[GGA-PBE] ScNbB4 (Pmmm): electronic density of states near the Fermi level (within about 0.2 eV) = 0.122 states/eV per atom